DFT results

Formula	Space group	Case	Theory	Total spin-up minus spin-down population of the B atoms [electrons]	Total spin-up minus spin-down population of the C atoms [electrons]	Total spin-up minus spin-down population of the O atoms [electrons]	Total spin-up minus spin-down population of the Si atoms [electrons]
α-quartz SiO2	P3221	B on Si's site next to C on O's site, charge -1, spin 1, about C1 symmetry	HSE06	0.01	1.67	0.23	0.10